{"compound": "ST12 Ge", "system": "biaxially strained by +3% in the (100) plane", "experimental value": "unstrained Ge (diamond, Fd-3m): refractive index 4 (298 K)", "method": "DFT-r2SCAN", "E_onset (α = 10 μm⁻¹) [eV]": 1.267, "reflectivity R(λ = 589 nm) [%]": 58.74, "RI at 589 nm": 5.710, "extinction coefficient k at 589 nm": 3.213, "RI at 193 nm": 0.882, "extinction coefficient k at 193 nm": 2.436}
{"compound": "Sr4PdCu3", "space_group": "Pmm2", "method": "DFT-r2SCAN", "volumetric mass density [g/cc]": 4.780, "average nearest-neighbor distance ⟨dNN⟩ [angstrom]": 2.849, "lattice constant a [angstrom]": 4.395, "lattice parameter b [angstrom]": 4.417, "c lattice constant [angstrom]": 11.59, "mean bond length between the Pd site and its 2 nearest neighbours [angstrom]": 2.614}
{"compound": "Tl2YBiS4", "space_group": "Cmmm", "system": "P2/m site ordering, fraction of unlike pairs = 62%", "method": "DFT-HSE06", "mean density of states in a window of roughly ±0.4 eV centred on EF [states/eV per atom]": 0.279}
{"compound": "NiCu6", "space_group": "C2/m", "method": "DFT-r2SCAN", "V/N [Å3/atom]": 11}
{"compound": "Zr4GaSiC2", "space_group": "P-6m2", "method": "HSE03", "calculated band gap Eg [eV]": 0.0}
{"compound": "Ta3WB4", "space_group": "Cm", "system": "ordered Imm2 structure", "method": "SOGGA", "remark": "doubtful: it includes the strain energy of another functional's geometry", "relative energy E_rel (reference: Cm ordering) [meV atom⁻¹]": 1.833}
{"compound": "LiAg2", "space_group": "Fd-3m", "method": "DFT (LDA)", "remark": "without LO-TO splitting", "highest phonon wavenumber at q = 0 (without LO–TO splitting) [1/cm]": 299}
{"compound": "SrRuO3", "space_group": "P21/m", "method": "MACE-MPA-0 (machine-learned potential)", "lowest optical-branch frequency at the BZ center (negative for an imaginary mode) [1/cm]": 86.03}
{"compound": "Rb2PbTe2", "space_group": "Ibam", "system": "biaxially strained by -0.75% in the (001) plane", "method": "DFT-HSE06", "calculated minimum direct band gap [eV]": 2.005, "mh* (harmonic average over directions) [m_e]": 1.475, "energy difference ΔE with respect to the unstrained lattice [meV atom⁻¹]": 0.493, "avg. in-plane stress (+ = tension) [GPa]": -0.212}
{"compound": "Sn4Ge2Se3Te3", "space_group": "P2/m", "method": "DFT-r2SCAN", "formation energy from the elements [eV atom⁻¹]": -0.2}
{"compound": "Li2CdSiS3Te", "space_group": "Cm", "method": "PET-MAD-S 1.6 (machine-learned potential)", "K0 [GPa]": 40}
{"compound": "Zr3TaGe2", "space_group": "P-3m1", "method": "DFT-HSE06", "calculated band gap Eg [eV]": 0.0}